YGaSiGe (space group P4/mmm), (2+2) SL by SevenNet-0 (machine-learned potential) => volume 19.7 Å³ per atom